DFT (LDA) predicts that the (110) tetragonal ordered YGa<sub>0.2</sub>Al<sub>0.8</sub> surface [P4/mmm] (slab thickness = 5.0 Å) has a work function φ of 3.4 eV. hybrid DFT (HSE06) gives orthorhombic BaSrCa<sub>2</sub>Zn<sub>2</sub>N<sub>4</sub> [Amm2] a conduction-band effective mass of 0.35 m0. DFT (PBEsol) predicts that orthorhombic PbFe<sub>2</sub>SnO<sub>6</sub> [Pmn2<sub>1</sub>] (remark: not the ground state) has an a-axis lattice constant of 7.592 Å, a unit cell dimension b of 5.523 Å, a c-axis lattice parameter of 5.315 Å, a crystal density of 7.951 g/cc, an average nearest-neighbor distance ⟨d<sub>NN</sub>⟩ of 1.993 Å and a minimum nearest-neighbour distance of 1.896 Å. DFT (r2SCAN) gives cubic Si<sub>8</sub>C<sub>7</sub>Ge [F-43m] an a-axis lattice constant of 9.028 Å.